According to DFT-HSE06, Y2OSeF2 (R-3m, no. 166) has a calculated minimum direct band gap of 3.883 eV.

At the DD-r2SCANH level, Ba2AlAsO6 (Fm-3m, no. 225) shows a calculated minimum direct band gap of 3.060 eV.